monoclinic HfO2(001) hydroxylated to 7.6 bridged OH groups/nm², surface Hf atom (bonded to 6 O, and to S of the adsorbate; 1.1 Å below the adsorbate-free surface's top heavy atom) beside intact adsorbed H2S, coverage 0.95 per nm² by HSE06 ΔSCF on r²SCAN+rVV10 geometries (remark: its lab check passed, but had no case like this; its calibration, in a metal, may not carry over; less sure for a transition metal in a compound) → Hf 4f7/2 core-level binding energy (CLBE, from the surface's pre-adsorption vacuum level, aligned to one measured peak) 21.38 eV